hexagonal ZrTi5O6 (space group P-62m, no. 189) was studied in MACE-MPA-0 (machine-learned potential), where its arithmetic mean of the Voigt and Reuss shear moduli equals 62.15 GPa, its Young's modulus (Voigt–Reuss–Hill average) equals 166.7 GPa, its second-order elastic constant C11 equals 245.0 GPa, its second-order elastic constant C12 equals 127.7 GPa, its second-order elastic constant C13 equals 130.7 GPa and its second-order elastic constant C33 equals 316.9 GPa. Within SevenNet-0 (machine-learned potential), tetragonal LuSbSe (space group I4/mmm, no. 139) is found to have an arithmetic mean of the Voigt and Reuss shear moduli of 19.69 GPa, a Young's modulus (Voigt–Reuss–Hill average) of 53.08 GPa, a second-order elastic constant C11 of 107.9 GPa, a second-order elastic constant C12 of 61.67 GPa, a second-order elastic constant C13 of 26.27 GPa and a second-order elastic constant C33 of 91.04 GPa. Within SevenNet-0 (machine-learned potential), monoclinic Zr2Co2NiIr (space group C2/m, no. 12) is found to have an arithmetic mean of the Voigt and Reuss shear moduli of 46.21 GPa, a Young's modulus (Voigt–Reuss–Hill average) of 127.2 GPa, a Poisson's ratio from the Hill-averaged bulk and shear moduli of 0.376, a longitudinal wave velocity of the polycrystalline aggregate of 4.722 km/s, a transverse acoustic velocity vT in polycrystalline form of 2.102 km/s and a Debye temperature ΘD from the average sound velocity of 289.0 K. ZnTiO3 (space group Cmc21) was studied in SevenNet-0+D3(BJ) (machine-learned potential), where its arithmetic mean of the Voigt and Reuss shear moduli equals 49.75 GPa, its Young's modulus (Voigt–Reuss–Hill average) equals 134.3 GPa, its Poisson's ratio from the Hill-averaged bulk and shear moduli equals 0.350, its longitudinal wave velocity of the polycrystalline aggregate equals 6.550 km/s, its transverse acoustic velocity vT in polycrystalline form equals 3.148 km/s and its Debye temperature ΘD from the average sound velocity equals 478.7 K.